Calculated properties

* Be2V2O7 (Pmn2_1), temperature: 300: Boltzmann equation in PET-MAD, on a structure that the potential relaxed and DFT didn't κ_C/(κ_P + κ_C) at 300 K (phonon BTE, ML potential) 5.24 %, 4ph share of the total scattering rate of heat-carrying phonons at 300 K (phonon BTE with an ML potential) 17.7 %, phonon mean free path at 50% cumulative lattice thermal conductivity at 300 K (BTE, machine-learning potential) 37.9 nm, a-axis lattice thermal conductivity at 300 K (BTE, machine-learned potential) 3.99 W/(m·K), κ_ph,b (300 K, MLIP + BTE) 5.67 W/(m·K), κ_L,c(300 K) from MLIP + phonon BTE 6.22 W/(m·K)
* CsAgIn2Te3Se (C2/c), temperature: 300: Boltzmann equation in PET-MAD, on a structure that the potential relaxed and DFT didn't κ_C/(κ_P + κ_C) at 300 K (phonon BTE, ML potential) 44.38 %, 4ph share of the total scattering rate of heat-carrying phonons at 300 K (phonon BTE with an ML potential) 23.4 %, phonon mean free path at 50% cumulative lattice thermal conductivity at 300 K (BTE, machine-learning potential) 23.5 nm, a-axis lattice thermal conductivity at 300 K (BTE, machine-learned potential) 0.37 W/(m·K), κ_ph,b (300 K, MLIP + BTE) 0.34 W/(m·K), κ_L,c(300 K) from MLIP + phonon BTE 0.23 W/(m·K)
* FeOs2GaAlSi3 (P-1), temperature: 300: Boltzmann equation in PET-MAD, on a structure that the potential relaxed and DFT didn't κ_C/(κ_P + κ_C) at 300 K (phonon BTE, ML potential) 7.46 %, 4ph share of the total scattering rate of heat-carrying phonons at 300 K (phonon BTE with an ML potential) 2.4 %, phonon mean free path at 50% cumulative lattice thermal conductivity at 300 K (BTE, machine-learning potential) 47.5 nm, a-axis lattice thermal conductivity at 300 K (BTE, machine-learned potential) 5.88 W/(m·K), κ_ph,b (300 K, MLIP + BTE) 4.87 W/(m·K), κ_L,c(300 K) from MLIP + phonon BTE 5.40 W/(m·K)
* TbBO3 (R-3c), temperature: 300: Boltzmann equation in PET-OMat, on a structure that the potential relaxed and DFT didn't κ_C/(κ_P + κ_C) at 300 K (phonon BTE, ML potential) 5.90 %, 4ph share of the total scattering rate of heat-carrying phonons at 300 K (phonon BTE with an ML potential) 6.4 %, phonon mean free path at 50% cumulative lattice thermal conductivity at 300 K (BTE, machine-learning potential) 14.7 nm, a-axis lattice thermal conductivity at 300 K (BTE, machine-learned potential) 4.78 W/(m·K), κ_ph,b (300 K, MLIP + BTE) 4.78 W/(m·K), κ_L,c(300 K) from MLIP + phonon BTE 5.24 W/(m·K)
* CdInGaGeP4 (I-4), temperature: 300: Boltzmann equation in PET-MAD, on a structure that the potential relaxed and DFT didn't κ_C/(κ_P + κ_C) at 300 K (phonon BTE, ML potential) 0.42 %, 4ph share of the total scattering rate of heat-carrying phonons at 300 K (phonon BTE with an ML potential) 11.3 %, phonon mean free path at 50% cumulative lattice thermal conductivity at 300 K (BTE, machine-learning potential) 354.4 nm, a-axis lattice thermal conductivity at 300 K (BTE, machine-learned potential) 20.83 W/(m·K), κ_ph,b (300 K, MLIP + BTE) 20.83 W/(m·K), κ_L,c(300 K) from MLIP + phonon BTE 18.21 W/(m·K)
* FeInAlP3O12 (R3c), temperature: 300: Boltzmann equation in PET-OMat, on a structure that the potential relaxed and DFT didn't κ_C/(κ_P + κ_C) at 300 K (phonon BTE, ML potential) 16.25 %, 4ph share of the total scattering rate of heat-carrying phonons at 300 K (phonon BTE with an ML potential) 9.3 %, phonon mean free path at 50% cumulative lattice thermal conductivity at 300 K (BTE, machine-learning potential) 62.9 nm, a-axis lattice thermal conductivity at 300 K (BTE, machine-learned potential) 3.37 W/(m·K), κ_ph,b (300 K, MLIP + BTE) 3.37 W/(m·K), κ_L,c(300 K) from MLIP + phonon BTE 3.82 W/(m·K)
* YNb3O6 (P6_322), temperature: 300: Boltzmann equation in PET-MAD, on a structure that the potential relaxed and DFT didn't κ_C/(κ_P + κ_C) at 300 K (phonon BTE, ML potential) 1.71 %, 4ph share of the total scattering rate of heat-carrying phonons at 300 K (phonon BTE with an ML potential) 5.0 %, phonon mean free path at 50% cumulative lattice thermal conductivity at 300 K (BTE, machine-learning potential) 57.0 nm, a-axis lattice thermal conductivity at 300 K (BTE, machine-learned potential) 26.52 W/(m·K), κ_ph,b (300 K, MLIP + BTE) 26.52 W/(m·K), κ_L,c(300 K) from MLIP + phonon BTE 12.92 W/(m·K)
* KLaZn2As2O (P4/nmm), temperature: 300: Boltzmann equation in PET-MAD, on a structure that the potential relaxed and DFT didn't κ_C/(κ_P + κ_C) at 300 K (phonon BTE, ML potential) 4.65 %, 4ph share of the total scattering rate of heat-carrying phonons at 300 K (phonon BTE with an ML potential) 7.5 %, phonon mean free path at 50% cumulative lattice thermal conductivity at 300 K (BTE, machine-learning potential) 12.9 nm, a-axis lattice thermal conductivity at 300 K (BTE, machine-learned potential) 4.42 W/(m·K), κ_ph,b (300 K, MLIP + BTE) 4.42 W/(m·K), κ_L,c(300 K) from MLIP + phonon BTE 0.94 W/(m·K)
* TiPtSi (F-43m), temperature: 300: Boltzmann equation in PET-OMat, on a structure that the potential relaxed and DFT didn't κ_C/(κ_P + κ_C) at 300 K (phonon BTE, ML potential) 0.84 %, 4ph share of the total scattering rate of heat-carrying phonons at 300 K (phonon BTE with an ML potential) 3.6 %, phonon mean free path at 50% cumulative lattice thermal conductivity at 300 K (BTE, machine-learning potential) 92.8 nm, a-axis lattice thermal conductivity at 300 K (BTE, machine-learned potential) 25.94 W/(m·K), κ_ph,b (300 K, MLIP + BTE) 25.94 W/(m·K), κ_L,c(300 K) from MLIP + phonon BTE 25.94 W/(m·K)
* Be2GeS4 (P-42m), temperature: 300, grain: 20: Boltzmann equation in PET-MAD, on a structure that the potential relaxed and DFT didn't κ_C/(κ_P + κ_C) at 300 K (phonon BTE, ML potential) 0.00 %, 4ph share of the total scattering rate of heat-carrying phonons at 300 K (phonon BTE with an ML potential) 3.0 %, phonon mean free path at 50% cumulative lattice thermal conductivity at 300 K (BTE, machine-learning potential) 138.7 nm, a-axis lattice thermal conductivity at 300 K (BTE, machine-learned potential) 28.40 W/(m·K), κ_ph,b (300 K, MLIP + BTE) 28.40 W/(m·K), κ_L,c(300 K) from MLIP + phonon BTE 34.55 W/(m·K)
* Zn2Mo3O8 (P6_3mc), temperature: 300: Boltzmann equation in PET-MAD, on a structure that the potential relaxed and DFT didn't κ_C/(κ_P + κ_C) at 300 K (phonon BTE, ML potential) 3.24 %, 4ph share of the total scattering rate of heat-carrying phonons at 300 K (phonon BTE with an ML potential) 4.0 %, phonon mean free path at 50% cumulative lattice thermal conductivity at 300 K (BTE, machine-learning potential) 53.9 nm, a-axis lattice thermal conductivity at 300 K (BTE, machine-learned potential) 10.76 W/(m·K), κ_ph,b (300 K, MLIP + BTE) 10.76 W/(m·K), κ_L,c(300 K) from MLIP + phonon BTE 6.13 W/(m·K)
* Li2CuAs (F-43m), temperature: 300: Boltzmann equation in PET-MAD, on a structure that the potential relaxed and DFT didn't κ_C/(κ_P + κ_C) at 300 K (phonon BTE, ML potential) 9.30 %, 4ph share of the total scattering rate of heat-carrying phonons at 300 K (phonon BTE with an ML potential) 14.5 %, phonon mean free path at 50% cumulative lattice thermal conductivity at 300 K (BTE, machine-learning potential) 7.9 nm, a-axis lattice thermal conductivity at 300 K (BTE, machine-learned potential) 2.81 W/(m·K), κ_ph,b (300 K, MLIP + BTE) 2.81 W/(m·K), κ_L,c(300 K) from MLIP + phonon BTE 2.81 W/(m·K)
* Ba7Zn6Hf4O21 (F-43m), temperature: 300: Boltzmann equation in PET-MAD, on a structure that the potential relaxed and DFT didn't κ_C/(κ_P + κ_C) at 300 K (phonon BTE, ML potential) 16.37 %, 4ph share of the total scattering rate of heat-carrying phonons at 300 K (phonon BTE with an ML potential) 8.6 %, phonon mean free path at 50% cumulative lattice thermal conductivity at 300 K (BTE, machine-learning potential) 63.4 nm, a-axis lattice thermal conductivity at 300 K (BTE, machine-learned potential) 2.60 W/(m·K), κ_ph,b (300 K, MLIP + BTE) 2.60 W/(m·K), κ_L,c(300 K) from MLIP + phonon BTE 2.60 W/(m·K)
* SiC (F-43m), temperature: 300, grain: 20: Boltzmann equation in PET-MAD, on a structure that the potential relaxed and DFT didn't κ_C/(κ_P + κ_C) at 300 K (phonon BTE, ML potential) 1.34 %, 4ph share of the total scattering rate of heat-carrying phonons at 300 K (phonon BTE with an ML potential) 2.0 %, phonon mean free path at 50% cumulative lattice thermal conductivity at 300 K (BTE, machine-learning potential) 663.7 nm, a-axis lattice thermal conductivity at 300 K (BTE, machine-learned potential) 483.95 W/(m·K), κ_ph,b (300 K, MLIP + BTE) 483.95 W/(m·K), κ_L,c(300 K) from MLIP + phonon BTE 483.95 W/(m·K); vs experimental value: thermal conductivity = 4.9 W/(cm K) (β)
* SnO2 (P4_2/mnm), temperature: 300: Boltzmann equation in PET-MAD, on a structure that the potential relaxed and DFT didn't κ_C/(κ_P + κ_C) at 300 K (phonon BTE, ML potential) 0.38 %, 4ph share of the total scattering rate of heat-carrying phonons at 300 K (phonon BTE with an ML potential) 4.5 %, phonon mean free path at 50% cumulative lattice thermal conductivity at 300 K (BTE, machine-learning potential) 67.6 nm, a-axis lattice thermal conductivity at 300 K (BTE, machine-learned potential) 37.39 W/(m·K), κ_ph,b (300 K, MLIP + BTE) 37.39 W/(m·K), κ_L,c(300 K) from MLIP + phonon BTE 59.56 W/(m·K); vs experimental value: thermal conductivity = 55 W/(m K) (rutile, in the basal plane), thermal conductivity = 51.4 W/(m K) (tetragonal, single crystal, along c, 298 K, laser flash)
* AgCu2PSe4 (Pmn21), temperature: 300: Boltzmann equation in PET-MAD, on a structure that the potential relaxed and DFT didn't κ_C/(κ_P + κ_C) at 300 K (phonon BTE, ML potential) 22.16 %, 4ph share of the total scattering rate of heat-carrying phonons at 300 K (phonon BTE with an ML potential) 21.2 %, phonon mean free path at 50% cumulative lattice thermal conductivity at 300 K (BTE, machine-learning potential) 19.6 nm, a-axis lattice thermal conductivity at 300 K (BTE, machine-learned potential) 0.60 W/(m·K), κ_ph,b (300 K, MLIP + BTE) 0.73 W/(m·K), κ_L,c(300 K) from MLIP + phonon BTE 0.67 W/(m·K)